First-principles data

r2SCAN run on Ti at the Σ11 (332)[1-10] symmetric tilt grain boundary of fcc Al, area per solute atom of 1.12 nm² (remark: not checked against measurements; may depend on the cell's size) finished: free-surface segregation energy from a substitutional site in bulk Al (negative if bound) (solute left where the cleavage finds it) = 0.44 eV